DFT results

Calculations on a neutral vacant Tl site (9-fold site) in Tl3FeCl5 in Fmmm, #69 (36 atoms/cell) with MS1 yield a net spin magnetisation per cell of 17 Bohr magnetons and a highest spin moment of any atom of 3.635 Bohr magnetons.
With r2SCAN+rVV10, we obtain for the (100) surface of Zr2Ni2Sn in P42/mnm, #136 (14.0 Å thick layer) an E_vac − EF of 3.70 eV.
Calculations on a neutral vacant O site (4-fold site) in PtAgBi2O6 in R3, #146 (30-site supercell, all Δμ = 0 relative to the elemental phases) with LDA (remark: doubtful: it includes the strain energy of another functional's geometry) yield a ΔEf of 2.28 eV.
Calculations on Al substituting for In (site 1 of 2) in a sheet of In2Te3 (1 in 14) with HSE12 yield a CBM depth below vacuum of 3.53 eV.
Calculations on Se incorporated on the Br sublattice (2-fold site) in RbLaTl2Br6 in R3, #146 (x_Se = 16.7%) with PBEsol yield a net spin magnetisation per cell of 0.962 Bohr magnetons and a highest spin moment of any atom of 0.245 Bohr magnetons.
With SCAN+rVV10, we obtain for Y2LuScO6 in P-6m2, #187 an electron effective mass m* of 0.92 mₑ.
With HISS+SOC, we obtain for GaAl2P3 in Cmc21, #36 a calculated minimum direct energy gap of 2.926 eV.
With r2SCAN, we obtain for In2Al3BAs6 in Cm, #8 a cell length a of 13.37 Å, a b of 3.999 Å and a cell parameter along the c axis of 11.43 Å.
With PET-OMat-S (machine-learned potential), we obtain for La2NiAu2 in C2/m (remark: without LO-TO splitting) an ω_max(Γ) of 164 1/cm.
Calculations on the (100) surface of NbSn2 in I4/mcm, #140 (10.3 Å thick layer) with r2SCAN yield an E_vac − EF of 4.61 eV.
Calculations on Pd5InSe in P4/mmm, #123 with HSE06 yield an average DOS within approximately ±0.4 eV of the Fermi level of 0.315 states/eV per atom.
Calculations on Ca2ScPt7P3 in I-4m2 with PBEsol yield an average DOS within approximately ±0.4 eV of the Fermi level of 0.320 states/eV per atom.
Calculations on the (10-10) surface of La3FeGa3Ge2 in P-62m (18.5 Å film) with r2SCAN yield an average DOS within approximately ±0.2 eV of the Fermi level of 0.308 states/eV per atom.
Calculations on Bi incorporated on the As sublattice in Sc4AsSb3 in Cmmm, #65 (1 of 4 replaced) with PET-OMat-S (machine-learned potential) yield a substitutional energy of 1.31 eV.
With HSE12s, we obtain for Pb incorporated on the In sublattice in Zr6PdIn in Pm-3, #200 (1 of 4 replaced) an average DOS within approximately ±0.4 eV of the Fermi level of 0.837 states/eV per atom.
Calculations on a neutral vacant S site (site 1 of 3) in Ge7S3Se4 in Cm, #8 (42-site supercell, all Δμ = 0 relative to the elemental phases) with r2SCAN (remark: doubtful: it includes the strain energy of another functional's geometry) yield a ΔEf of 2.12 eV.